{"formula": "Sr2Pd5Ga5", "sg": "Pmmm", "xc": "DFT (r2SCAN)", "real part of the dielectric function at 633 nm": -8.5, "dielectric loss factor ε″ at 633 nm wavelength": 10}